Crystal; Space group; Theory; Mean surface energy of the equilibrium shape, from slabs that a learned potential relaxed and DFT didn't [J/m²]; Share of the equilibrium shape on its main form of face, from slabs that a learned potential relaxed and DFT didn't [%]; Flatness of the equilibrium shape, from slabs that a learned potential relaxed and DFT didn't; Elongation of the equilibrium shape, from slabs that a learned potential relaxed and DFT didn't; Sphericity of the equilibrium shape, from slabs that a learned potential relaxed and DFT didn't
ilmenite-type zinc metatitanate; R-3, no. 148; a learned potential, on slabs that it relaxed and DFT didn't; 1.18; 30; 1.63; 1; 0.92